rev-vdW-DF2//r2SCAN+rVV10 run on TiN(100) (clean surface), tricarbonyl(1,3-cyclohexadiene)ruthenium adsorbed on a full inhibitor layer of aniline (bound by aniline → C6H6N* + ½ H2; 4.5 per nm²), 1.78 nm² cell (remark: not checked against measurements) finished: adsorption energy for molecular (undissociated) adsorption, negative if favourable = -0.42 eV
HSE06-D3(BJ)//r2SCAN+rVV10 run on amorphous HfO₂ with 6.7×10¹⁴ OH/cm², HfCl4 adsorbed on a full inhibitor layer of butyltrihydroxysilane (bound by Si(nBu)(OH)3 + OH* → SiC4H11O3* + H2O; 4.2 per nm²), 1.19 nm² cell (remark: not checked against measurements; includes a rearrangement of the surface; one patch of a glass that a learned potential made; the reference layer relaxed to a lower form) finished: adsorption energy for molecular (undissociated) adsorption, negative if favourable = -0.64 eV
optB88-vdW//r2SCAN+rVV10 run on clean ruthenium (0001) surface, TiBr4 adsorbed on a full inhibitor layer of (dimethylamino)trimethylsilane (bound by SiMe3(NMe2) → SiC5H14N* + ½ H2; 1.9 per nm²), less one molecule per cell,, 1.57 nm² cell (remark: not checked against measurements) finished: adsorption energy for molecular (undissociated) adsorption, negative if favourable = -3.80 eV
rev-vdW-DF2//r2SCAN+rVV10 run on amorphous SiO₂ with 4.1×10¹⁴ OH/cm², tricarbonyl(trimethylenemethane)ruthenium adsorbed on a full inhibitor layer of phenol (bound by phenol + OH* → C6H5O* + H2O; 4.1 per nm²), 1.45 nm² cell (remark: not checked against measurements; one patch of a glass that a learned potential made; the slab has a lower form) finished: adsorption energy for molecular (undissociated) adsorption, negative if favourable = -0.44 eV
optB88-vdW//r2SCAN+rVV10 run on clean tungsten (110) surface, WF6 adsorbed on a full inhibitor layer of bis(dimethylamino)dimethylsilane (bound by SiMe2(NMe2)2 → SiC4H12N* + C2H6N*; 1.3 per nm²), 1.48 nm² cell (remark: not checked against measurements; the inhibitors move aside, over an unknown barrier) finished: adsorption energy for molecular (undissociated) adsorption, negative if favourable = -0.61 eV